According to DFT-r2SCAN, GdYTi3N5 (R3m) (remark: the magnetic order is undecided) has a total magnetic moment per atom of 0.0 μ_B/atom.